Simulation summary

## Co8S9Cl60 (C2), anion: Cl
r²SCAN results
energy of hydrolysis to HCl: -1.30 eV per H₂O